ordered AlP0.25As0.5Sb0.25 in Pmm2; PET-OMat-S (machine-learned potential); lowest optical phonon frequency at Γ (imaginary shown as negative): 69.05 cm⁻¹
ordered Ge0.5Si2.5N4 in I-4; PBE+D3 (remark: doubtful); directionally averaged hole effective mass (harmonic mean): 1.335 m₀
ordered MgCdPBr0.5Cl0.5 in C2, +1% uniaxial strain parallel to [010]; HSE06@PBE; calculated band gap: 2.41 eV
Sn4Ge3 in C2/m; DFT (PBE); minimum distance from Sn to its nearest neighbors: 2.946 Å; maximum first-shell bond length around tin: 3.758 Å
ordered Ge0.5Si0.5O2 in Pmn21; DFT (PBE); calculated E_g (direct): 2.929 eV
HfWN2 in P-6m2, external pressure of 2 GPa; DFT (r2SCAN); lattice parameter a: 2.936 Å; c-axis lattice parameter: 5.773 Å; ρ: 15.04 g/cc; average distance from each atom to its closest neighbor: 2.180 Å; minimum distance from N to its nearest neighbors: 2.130 Å; change in cell volume: -0.640 %
WMoTe4, sheet; DFT (r2SCAN); IP: 4.97 eV
MnGa in Pm-3m; DFT (PBEsol); E_f: -0.06 eV atom⁻¹
YSc3AlN5 in R3m; MACE-MPA-0 (machine-learned potential); lowest optical phonon frequency at Γ (imaginary shown as negative): 111.6 cm⁻¹
ReNiSb in F-43m; MACE-MPA-0 (machine-learned potential); V/N: 16.9 Å^3/atom
Li2Ag in P6/mmm, at the lattice parameters of Li2Pd; WC; calculated band gap: 0.00 eV
ordered Sn0.2Si0.8C in I-4; DFT (PBEsol); transverse sound velocity v_t of the polycrystalline aggregate: 6.097 km/s; Debye temperature Θ_D from the average sound velocity: 893.0 K
HfZrSi2O8 in I-4m2, at 6 GPa; DFT (PBEsol); change in cell volume: -2.505 %
h-boron nitride, biaxially strained by -2% in the (0001) plane; HSE06@PBE; calculated band gap: 4.95 eV; vs measured: unstrained BN (hexagonal, P63/mmc): band gap 6.4 eV (approximate)
MgCdNiO3 in Cmc21, at the lattice parameters of MgCdZnO3; WC; magnetic moment per atom: 0.34 Bohr magnetons per atom
cubic sodium tantalate in Pm-3m; PBE+SOC; calculated E_g (direct): 2.753 eV; vs measured: NaTaO3 (perovskite, Pnma): band gap 4.0 eV (approximate)
tin nitride in P31c; GLLB-SC; conduction-band effective mass: 0.14 m₀
FeSi2 in Fm-3m; DFT (r2SCAN) (remark: doubtful); magnetic moment per atom: 0.37 Bohr magnetons per atom
Hf2TiNbN4 in Pmn21; PET-OMAD-S (machine-learned potential); lowest optical phonon frequency at Γ (imaginary shown as negative): 92.89 cm⁻¹
ordered ZrGe0.5Si0.5Te4 in Pmmm; DFT (PBE); E_f: -0.23 eV atom⁻¹
ordered Zr0.5Hf0.5O2 in P21/m, external pressure of 6 GPa; DFT (PBEsol); calculated E_g (direct): 4.343 eV
Pb3HfZrNbO9 in P3m1; DFT (PBEsol); E_f: -2.42 eV atom⁻¹
Al4C2Ge in R3m; PET-MAD-S 1.6 (machine-learned potential); lowest optical phonon frequency at Γ (imaginary shown as negative): 67.18 cm⁻¹
ordered PtSSe0.5Te0.5 in C2/m, -1% uniaxial strain parallel to [010]; rev-vdW-DF2; mean density of states in a window of roughly ±0.4 eV centred on E_F: 0.276 states/eV per atom; energy relative to the unstrained structure: 0.769 meV atom⁻¹; σ_uniaxial (tensile > 0): -1.139 GPa